First-principles data

With MS-PBEl, we obtain for LaIrAg (Imma, orthorhombic) (remark: doubtful: it includes the strain energy of another functional's geometry) a ΔH$_f$ of -0.36 eV/atom. With HSE06, we obtain for RhNiCu$_5$ (Cm, monoclinic) (remark: doubtful: it includes the strain energy of another functional's geometry) a ΔH$_f$ of 0.06 eV/atom.